Computed values

CNTiW in R3m, rhombohedral; PBE; unit-cell edge length a 3.055 Å; c 15.11 Å; density 10.51 g cm⁻³; mean nearest-neighbour distance 2.136 Å
Pd₄Se₅Te₅Zr in P3m1, trigonal; vdW-DF-cx; formation energy from the elements -0.39 eV atom⁻¹
HfNbO₈Zr₂ in Pmm2, orthorhombic, +3.6% (001) biaxial strain, out-of-plane dimension fixed; PBE (remark: doubtful: the average over energy may be far from the value at the Fermi level itself, and can even change the other way); average DOS within approximately ±0.4 eV of the Fermi level 0.253 states/eV per atom
Ba2HgFeS4 in P4/mmm, +0.5% biaxial strain in the (110) plane; PBE; net magnetization 0.40 Bohr magnetons per atom
wurtz-stannite CdLi₂S₄Sn, +3% equibiaxial strain in (010); r²SCAN; average electron effective mass 0.28 m₀
CsF₁₃P₄ in I4̄, tetragonal; PBE; formation energy from the elements -2.40 eV atom⁻¹
ZrWSi2 in Pmmm, at 9 GPa; PBEsol; volume per atom 15.0 A^3/atom
HfSSe, sheet; HSE06; calculated E_gap 1.40 eV
ordered In₀.₆₂₅Ga₀.₃₇₅P₀.₃₇₅Sb₀.₆₂₅ in Pm, monoclinic, +1.2% equibiaxial strain in (100); PET-OMAD-S (machine-learned potential); volume per atom 29.0 A^3/atom
Ag₅Cd₃ in Pm, monoclinic; PBE; average DOS within approximately ±0.2 eV of the Fermi level 0.297 states/eV per atom
Ge₂KO₃Rb in R3̄m, rhombohedral; MACE-MPA-0 (machine-learned potential); B0 30 GPa
YCr6Ge5Si in Cmcm; PBE; unit-cell edge length a 8.276 Å; b lattice parameter 17.60 Å; c 5.088 Å
B2 AlIr in Pm-3m; SCAN; average Fermi velocity 4.420 10⁵ m/s
P₈Si₃Zr₃ in P6̄, hexagonal, 15 GPa; r²SCAN; average DOS within approximately ±0.4 eV of the Fermi level 0.294 states/eV per atom
Hf4TiN5 in I4/mmm, +1% biaxial strain in the (001) plane; PBEsol; volume per atom 11.2 A^3/atom
Ge₂Si₂Ti₃V in Pmmm, orthorhombic, 8 GPa; AM05; average DOS within approximately ±0.2 eV of the Fermi level 0.642 states/eV per atom